DFT results

Within derived from Berry phases under strain for piezoelectricity (r2SCAN, with HSE06's ε∞), MnAg2GeS4 [#82] is found to have a figure of merit for sensing in a substrate-clamped film of 5.4 GV/m.